DFT results

8H-SiC, +1.5% biaxial strain in the (0001) plane by PBE => calculated minimum direct energy gap 2.855 eV; vs lab value: unstrained SiC (3C, F-43m): smallest direct gap = 6.0 eV (298 K)
SnGeSe4 [C2] by r2SCAN (remark: doubtful: it includes the strain energy of another functional's geometry) => ΔE relative to the C2/m configuration 2.937 meV per atom
MnSe [R$\bar{3}$m], +2% biaxial strain in the (0001) plane, other dimensions held by vdW-DF => largest local magnetic moment (spin contribution) 4.400 μ_B
AlAs, on the lattice of AlP by PBEsol => mean nearest-neighbour (NN) spacing 2.369 angstrom, mean distance between the arsenic site and the 4 closest atoms 2.369 angstrom